Task: estimate the DFT (PBEsol) result for MgCu3O4 [P3m1].
Answer: density of states within about 0.4 eV of the Fermi energy 0.853 states/eV per atom